* orthorhombic RuSnSi2As5 in Pca2_1: r2SCAN+rVV10 formation enthalpy -0.16 eV atom⁻¹